Compound  Symmetry  System  Theory  Remark  ⁹¹Zr Fermi contact term A_iso [MHz]
monoclinic zirconia  -  pair made of substitutional Cl on the O site and F at an interstitial site, charge -1, spin 1/2, on the O site with 3 Zr at a mean 2.09 Å, about C1 symmetry, nucleus: Zr with 6 O at 2.12 to 2.30 Å and 1 Cl at 2.48 Å, with the most spin  HSE06 hybrid DFT  hardly checked against measurements for such a metal; much of the isotropic part may be the PAW potential's error; the isotropic part is numerically unsure by about 3 MHz; the orbital term is left out, and may be large; the isotropic part lacks core polarization  74.6
HZO  #7  pair made of substitutional Al on the Hf site and substitutional W on the Hf site, polar orthorhombic phase, Hf and Zr in alternate (001) planes, charge 0, spin 1/2, about C1 symmetry, nucleus: Zr with 7 O at 2.06 to 2.27 Å, 3.39 Å from the atom with the most spin  PBEsol on HSE06 geometries  hardly checked against measurements for such a metal; the isotropic part is numerically unsure by about 3 MHz; the isotropic part lacks core polarization  -8.55